- Ba2AgAu4Si3 (P-4m2): r2SCAN meta-GGA electrons per atom (filled shells, Si 3p) 3.3, band centre from the Fermi level (filled shells, Si 3p) -2.98 eV
- low tridymite (SiO2) (Cc): r2SCAN meta-GGA electrons per atom (filled shells, Si 3p) 0.9, band centre from the valence band top (filled shells, Si 3p) -4.59 eV, electrons per atom (filled shells, O 2p) 5.2, band centre from the valence band top (filled shells, O 2p) -2.71 eV
- Zn3AgF8 (Cm): r2SCAN meta-GGA electrons per atom (filled shells, Ag 4d) 9.3, band centre from the valence band top (filled shells, Ag 4d) -2.16 eV, electrons per atom (filled shells, Zn 3d) 9.9, band centre from the valence band top (filled shells, Zn 3d) -3.21 eV, electrons per atom (filled shells, F 2p) 5.7, band centre from the valence band top (filled shells, F 2p) -2.91 eV
- Sc8IrAu2 (C2/m): r2SCAN meta-GGA electrons per atom (filled shells, Sc 3d) 1.9, band centre from the Fermi level (filled shells, Sc 3d) -1.60 eV, electrons per atom (filled shells, Ir 5d) 8.1, band centre from the Fermi level (filled shells, Ir 5d) -3.21 eV, electrons per atom (filled shells, Au 5d) 9.5, band centre from the Fermi level (filled shells, Au 5d) -5.39 eV
- NiY6Br10 (P-1): r2SCAN+rVV10 electrons per atom (filled shells, Y 4d) 1.9, band centre from the valence band top (filled shells, Y 4d) -2.85 eV, electrons per atom (filled shells, Ni 3d) 8.6, band centre from the valence band top (filled shells, Ni 3d) -2.41 eV, electrons per atom (filled shells, Br 4p) 5.4, band centre from the valence band top (filled shells, Br 4p) -4.99 eV
- InZn2Pd2 (P4/mbm): r2SCAN meta-GGA electrons per atom (filled shells, Pd 4d) 9.5, band centre from the Fermi level (filled shells, Pd 4d) -3.20 eV, electrons per atom (filled shells, Zn 3d) 10, band centre from the Fermi level (filled shells, Zn 3d) -7.31 eV, electrons per atom (filled shells, In 5s) 1.3, band centre from the Fermi level (filled shells, In 5s) -5.61 eV
- Fe3SbP6O24 (R3): r2SCAN+U electrons per atom (filled shells, P 3p) 1.0, band centre from the Fermi level (filled shells, P 3p) -5.07 eV, electrons per atom (filled shells, O 2p) 5.0, band centre from the Fermi level (filled shells, O 2p) -2.94 eV
- Cr8Fe3CuS16 (P-4m2): r2SCAN meta-GGA electrons per atom (filled shells, S 3p) 4.7, band centre from the Fermi level (filled shells, S 3p) -3.74 eV
- BiLa2AsO6 (Cmc21): r2SCAN meta-GGA electrons per atom (filled shells, Bi 6p) 1.4, band centre from the valence band top (filled shells, Bi 6p) -3.55 eV, electrons per atom (filled shells, As 4s) 1.3, band centre from the valence band top (filled shells, As 4s) -7.19 eV, electrons per atom (filled shells, As 4p) 1.7, band centre from the valence band top (filled shells, As 4p) -4.07 eV
- SrCa4Ag (P21/m): r2SCAN meta-GGA electrons per atom (filled shells, Ag 4d) 9.9, band centre from the Fermi level (filled shells, Ag 4d) -5.15 eV
- C6H14Cl2MnN2O4 (P21): r2SCAN+rVV10 electrons per atom (filled shells, C 2p) 2.4, band centre from the valence band top (filled shells, C 2p) -6.11 eV, electrons per atom (filled shells, O 2p) 4.7, band centre from the valence band top (filled shells, O 2p) -5.13 eV, electrons per atom (filled shells, Cl 3p) 5.7, band centre from the valence band top (filled shells, Cl 3p) -2.58 eV
- Zn2Ag2La3Si4 (Immm): r2SCAN meta-GGA electrons per atom (filled shells, Zn 3d) 9.9, band centre from the Fermi level (filled shells, Zn 3d) -7.60 eV, electrons per atom (filled shells, Si 3p) 3.3, band centre from the Fermi level (filled shells, Si 3p) -2.66 eV